Calculated properties

At the HISS level, the C-vacancy pair (C_Si–V_O) in alpha-quartz SiO2 (space group #154) (total magnetic moment 1 μB for q = -1 and 0 μB for q = -2) (remark: it has rearranged away from the named sites) shows a generalised configuration coordinate offset ΔQ between the -1 and -2 charge states of 3.22 amu^½ Å and a maximum atomic displacement between charge states -1 and -2 of 0.27 Å.

At the transition-state theory on r2SCAN+rVV10 level, the reaction O-H* + TiCl4 → O-TiCl3* + HCl (first ligand exchange) on chlorinated α-Al2O3(0001), with 5.1 terminal Cl and 5.1 bridging OH per nm² (1.37 nm² cell) (remark: this method missed its lab check on barriers) shows a base-10 logarithm of the forward reaction rate (s⁻¹ per vacant site) for the gaseous reactant at 1 Torr and 100 °C of -21.2, a base-10 logarithm of the forward reaction rate (s⁻¹ per vacant site) for the gaseous reactant at 1 Torr and 200 °C of -16.2, a base-10 logarithm of the forward reaction rate (s⁻¹ per vacant site) for the gaseous reactant at 1 Torr and 300 °C of -12.9, a base-10 logarithm of the forward reaction rate (s⁻¹ per vacant site) for the gaseous reactant at 1 Torr and 400 °C of -10.5, a log_10 k(100 °C) for barrier crossing by the adsorbed reactant (k in s⁻¹) of -13.0 and a log_10 k(200 °C) for barrier crossing by the adsorbed reactant (k in s⁻¹) of -7.4.

At the PBEsol ΔSCF on HSE06+D3(BJ) geometries level, a Mo atom (bonded to 5 S at 2.37 to 2.39 Å; 2.4 Å from the defect's centre; 2.9 Å into the monolayer MoS2 from the other interface) at an S vacancy (charge -2; spin moment 2 μB; 1.6 Å into the monolayer MoS2 from the interface) in a stack of amorphous Al2O3 on monolayer MoS2 (remark: atoms' shifts narrowly missed their lab check; one small model of the interface) shows a Mo 3d core-level shift in the initial-state approximation, with respect to the same atom in the absence of the defect of -1.44 eV and a screening part of the defect-induced Mo 3d core-level shift (same atom, with vs. without the defect) of -0.07 eV.

At the r2SCAN on r2SCAN+rVV10 geometries level, an O atom (in C6H15O3Ti; bonded to C and Ti, and to Hf of the surface) of the adsorbed product of the step O-Ti(OiPr)3* + H2O → O-Ti(OH)(OiPr)2* + iPrOH (earlier: Ti(OiPr)4 binds at O-H and loses OiPr as iPrOH) on hydroxylated monoclinic HfO2 (-111) facet with 2.3 terminal OH and 2.3 μ-OH groups per nm² (adsorbed at an areal density of 0.76/nm²) (remark: the product may have lower forms) shows an initial-state Bader charge of O (no core hole) of -1.21 e, a Bader charge on core-ionised O, counting the hole's positive charge of -0.73 e and a ΔN_Bader of the adsorbate (core-hole state minus ground state, overestimates charge transfer) of 0.24.